First-principles data

formula, symmetry, case, method, remark, result
tetragonal InMoIr2, P4/mmm, -, HSE06, -, lowest optical-branch frequency at the BZ center (negative for an imaginary mode) 102.8 cm-1
tetragonal Ba2Ni4In3Ga, P-4m2, -, PET-OMat-S (machine-learned potential), -, lowest optical-branch frequency at the BZ center (negative for an imaginary mode) -31.97 cm-1
monoclinic Al5InNP3As2, Pm, -, GFN1-xTB (tight binding), -, lowest optical-branch frequency at the BZ center (negative for an imaginary mode) 14.05 cm-1
tetragonal Na2MgSnS4, I-42m, -, r2SCAN, -, lowest optical-branch frequency at the BZ center (negative for an imaginary mode) 51.84 cm-1
MgZnSe2, P-6m2, -, PBEsol, -, lowest optical-branch frequency at the BZ center (negative for an imaginary mode) -101.7 cm-1
tetragonal ErPSe4, I41/amd, -, MACE-MPA-0 (machine-learned potential), doubtful: it relaxed to a cell whose proportions differ from the given one's by over 8%, lowest optical-branch frequency at the BZ center (negative for an imaginary mode) 14.08 cm-1
orthorhombic CTe2, Pbcn, pressure: 1 GPa, PET-OMat-S+D3(BJ) (machine-learned potential), -, lowest optical-branch frequency at the BZ center (negative for an imaginary mode) 20.18 cm-1
monoclinic SrLi2Se2, C2/c, -, PBEsol, -, lowest optical-branch frequency at the BZ center (negative for an imaginary mode) -96.44 cm-1; average high-frequency dielectric constant 4.804; isotropically averaged refractive index n(λ → ∞) 2.192
tetragonal V7Mn, I4/mmm, -, PBEsol, -, lowest optical-branch frequency at the BZ center (negative for an imaginary mode) 154.5 cm-1
orthorhombic Ag4InSn2Sb, Pmm2, -, PBEsol, -, lowest optical-branch frequency at the BZ center (negative for an imaginary mode) 28.63 cm-1
tetragonal CdCu2I4, I-42m, -, PBEsol, -, lowest optical-branch frequency at the BZ center (negative for an imaginary mode) 44.96 cm-1
rhombohedral Ag3ZrF7, R3m, -, PET-MAD-S 1.6 (machine-learned potential), -, lowest optical-branch frequency at the BZ center (negative for an imaginary mode) 53.32 cm-1
KHfTe2, R3m, -, HSE06, -, lowest optical-branch frequency at the BZ center (negative for an imaginary mode) 88.76 cm-1
trigonal AuPbBi, P3m1, -, MACE-MPA-0 (machine-learned potential), -, lowest optical-branch frequency at the BZ center (negative for an imaginary mode) 60.43 cm-1
RuSi3O8, Immm, -, SevenNet-l3i5 (machine-learned potential), -, lowest optical-branch frequency at the BZ center (negative for an imaginary mode) 182.6 cm-1
tetragonal NbRu2Pt, P4/mmm, -, PET-OMat-S (machine-learned potential), -, lowest optical-branch frequency at the BZ center (negative for an imaginary mode) 121.6 cm-1
triclinic C5H5N3O, P-1, pressure: 6 GPa, rVV10, -, lowest optical-branch frequency at the BZ center (negative for an imaginary mode) 69.58 cm-1
orthorhombic W3CrB4, Imm2, -, MACE-MPA-0 (machine-learned potential), -, lowest optical-branch frequency at the BZ center (negative for an imaginary mode) 116.8 cm-1
tetragonal Cr13CoIr2, P4/mmm, -, r2SCAN, doubtful, lowest optical-branch frequency at the BZ center (negative for an imaginary mode) 107.8 cm-1
rhombohedral Cs2SrBe2F8, R-3m, -, SevenNet-0+D3(BJ) (machine-learned potential), -, lowest optical-branch frequency at the BZ center (negative for an imaginary mode) -72.95 cm-1
tetragonal Zr5Cu2Al, I4/mmm, -, PET-OMat-S (machine-learned potential), -, lowest optical-branch frequency at the BZ center (negative for an imaginary mode) 80.55 cm-1
monoclinic Rb3KCu2P2, Pm, -, PET-MAD-S 1.6+D3(BJ) (machine-learned potential), -, lowest optical-branch frequency at the BZ center (negative for an imaginary mode) 64.14 cm-1
Nb2Ru, P-3m1, -, PET-OMat-S (machine-learned potential), -, lowest optical-branch frequency at the BZ center (negative for an imaginary mode) 157.6 cm-1
cubic TaNb3Co8Al4, Pm-3m, -, MACE-MPA-0 (machine-learned potential), -, lowest optical-branch frequency at the BZ center (negative for an imaginary mode) 71.86 cm-1